* In5P3AsSb [Cm], neutral vacancy on the In sublattice (VIn) (next to 2 As, 1 P and 1 Sb), 30-atom cell, from the pure elements: PBEsol (remark: doubtful) defect formation energy 2.13 eV
* Si3CGe2 [Cm], neutral vacancy on the Si sublattice (VSi) (site 3 of 3), 36-atom cell, from the pure elements: r2SCAN defect formation energy 3.30 eV
* Ba-Sr-Ca compound Ba3Sr3Ca8 [P-1], neutral vacancy on the Ca sublattice (VCa) (next to 4 Ba, 6 Ca and 2 Sr), 28-atom cell, from the pure elements: HSE06 (remark: doubtful: it includes the strain energy of another functional's geometry) defect formation energy 1.04 eV
* Ta-Nb-Mn compound TaNb4Mn5 [P4/mmm], (101) surface, 8.9 Å film: N12 (remark: doubtful: it includes the strain energy of another functional's geometry) surface energy 3.41 J/m2
* Zr-Pt-Al compound ZrPt3Al2 [P63/mmc], Si-on-Al substitution (SiAl), 1 in 12: r²SCAN+rVV10 density of states within about 0.4 eV of the Fermi level 0.379 states/eV per atom
* Rb-Cd-Pb compound Rb2CdPb [Cmcm], In-on-Pb substitution (InPb), 1 in 8: PBEsol (remark: doubtful: the moment doesn't fit the electron count, so bands are partly filled on this k-mesh) net spin moment of the cell 0.768 μB, largest spin moment on one atom 0.100 μB
* Nb-Co-Ni-Al compound NbCoNiAl [F-43m]: v2-sregTM net moment 0.35 μB/atom
* rubidium beryllium fluoride RbBeF3 [P212121]: SCAN+rVV10 (remark: doubtful: it includes the strain energy of another functional's geometry) energy of formation -3.42 eV/atom
* Sc3Ni4Ge2Si2 [Immm], neutral antisite Si on the Ge sublattice (SiGe), 33-atom cell, from the pure elements: r2SCAN defect formation energy -0.03 eV
* CdI2 [P-3m1], sheet, 4 layers: LDA electron affinity 4.23 eV
* Mg2Si3O8(110) slab [C2/m], 14.2 Å film: HISS calculated smallest direct gap 7.354 eV
* Nb-W-Mo compound NbW2Mo [Immm]: r2SCAN energy of formation -0.08 eV/atom
* Ag-Al compound Ag7Al [P4/mmm], neutral vacancy on the Ag sublattice (VAg) (site 3 of 4), 32-atom cell: LDA (remark: doubtful) density of states within about 0.4 eV of the Fermi level 0.311 states/eV per atom
* Ti-Ru compound Ti2Ru [I4/mmm]: r²SCAN-L density of states within about 0.4 eV of the Fermi level 1.020 states/eV per atom
* Cu5Si10Ge2P13 [Cm], far pair: r2SCAN interaction energy of the pair (negative for attraction) -0.327 eV
* ruthenium boride RuB [I41md], (110) surface, 7.0 Å film: r2SCAN calculated band gap 0.00 eV
* SrCuO2, (100) film, about 9 Å thick, with Ni for the outermost Cu: PBEsol mean distance to the nearest neighbour 1.995 Å, height between the outermost atoms 7.354 Å, distance from a replaced site to the nearest atom of the rest of the film 1.820 Å
* Y-Cu-Al compound YCuAl [P-62m], neutral vacancy on the Cu sublattice (VCu) (next to 3 Al and 6 Y), 27-atom cell, from the pure elements: vdW-DF2 (remark: doubtful: it includes the strain energy of another functional's geometry) defect formation energy 1.08 eV
* bismuth selenide Bi2Se3 [P21/m], (100) surface, 21.7 Å film: r²SCAN+rVV10 electron affinity 4.51 eV
* V-Cr-Co compound V2CrCo [P4/mmm], (110) surface, 6.1 Å film: r2SCAN (remark: doubtful) calculated band gap 0.00 eV
* barium magnesium germanide Ba2Mg6Ge3 [P-62m]: SevenNet-l3i5 (machine-learned potential) elastic constant C44 15.19 GPa, Poisson's ratio (Hill average) 0.292, longitudinal speed of sound in a polycrystal 4.104 km/s, transverse speed of sound in a polycrystal 2.226 km/s, elastic Debye temperature 246.3 K
* K2Ni3Se4 [Fddd]: vdW-DF2 calculated band gap 0.37 eV
* In3PSb2(010) slab [Cm], 20.1 Å film: HSE06 electron affinity 4.04 eV
* Nb-Pd-Zn compound NbPd5Zn [P4/mmm], neutral antisite Pd on the Zn sublattice (PdZn), 28-atom cell: HSE06 density of states within about 0.4 eV of the Fermi level 0.308 states/eV per atom